First-principles data

formula, symmetry, method, remark, highest zone-center phonon frequency [cm⁻¹]
ZrSeTe, C2/m, r²SCAN+rVV10, without LO-TO splitting, 237